Task: estimate the DFT-r2SCAN result for a neutral H interstitial in RbBe2F5 (C2) (32-atom cell, from the pure elements).
Answer: defect formation energy 2.49 eV

Task: estimate the DFT-r2SCAN result for Ra2LuSbO6 (Fm-3m).
Answer: cell length a 8.456 Å

Q: What does r²SCAN+D3(BJ) give for Zr3TaSe7Te (Cm)?
A: The electronic density of states near the Fermi level (within about 0.4 eV) is 0.315 states/eV per atom.

Q: What does r²SCAN+SOC give for CaLaPd5P2 (P4/mmm)?
A: The electronic density of states near the Fermi level (within about 0.4 eV) is 0.234 states/eV per atom.

Q: What does DFT-r2SCAN give for a Zn-for-Al substitution (ZnAl) (site 1 of 2) in GaAl5P6 (P31m) (on 1 of 15 sublattice sites)?
A: The cell length a is 6.676 Å, the length of lattice vector c is 6.369 Å, the average distance from the dopant site to its 4 nearest neighbors is 2.366 Å and the relative change in volume per atom is -0.185 %.

Q: What does DFT-PBEsol give for a Ge-for-Pb substitution (GePb) (site 2 of 2) in Pb3O4 (Pbam) (on 1 of 12 sublattice sites)?
A: The substitutional energy is 0.06 eV.

Q: What does r²SCAN+D3(BJ) give for a neutral Se vacancy (VSe) (site 3 of 4) in Hf3PtS4Se4 (Cm) (24-atom supercell, elemental reference states)?
A: The defect formation energy is 1.94 eV.

Q: What does DFT-PBEsol give for a Ge-for-O substitution (GeO) in scheelite-type BaMoO4 (I4_1/a) (on 1 of 16 sublattice sites)?
A: The substitutional energy is 6.72 eV.